Computed values

compound	space group	method	electronic mean free path ℓ at room temperature calculated with r²SCAN [nm]
MoP2 (molybdenum diphosphide)	Cmc21	phonons alone in r2SCAN, at 300 K	16.8